DFT results

near-interfacial V_O defect containing 2 added H atoms, a-HfO2 on a-InGaZn4O7, in the amorphous HfO2, 5.4 Å away from interface 1 by HISS (remark: one site in one model; one charge is only metastable; the passivant doesn't stay bonded at the defect; the defect moves or rebonds away from this site; the same calculation in HSE06 missed its lab check) => transition level above valence band of amorphous InGaZn4O7 (+4/+2) 3.57 eV
H_i point defect near the interface of a-Al2O3 on a-InGaZn4O7, 1.5 Å deep in the amorphous Al2O3 measured from interface #2, number of bonds: 1 to O for charge +1 e, 2 to Al for charge -1 e by DFT (r2SCAN) (remark: one site in one model; one charge is only metastable; its depth differs with its charge; the same calculation in HSE06 missed its lab check) => transition level above valence band of amorphous InGaZn4O7 (+1/0) 4.27 eV, transition level above valence band of amorphous InGaZn4O7 (+1/-1) 2.47 eV